Computed values

formula; symmetry; system; method; remark; nearest-neighbour Mo–C distance, charge state +2 [Å]
3C-CSi; F-43m, #216; Mo_i; r2SCAN; this charge state isn't settled; 2.00